## BaSr2AlO4F [No. 140], Y(Sr) center, substitution level 1/8
HSE results
substitutional energy: 1.46 eV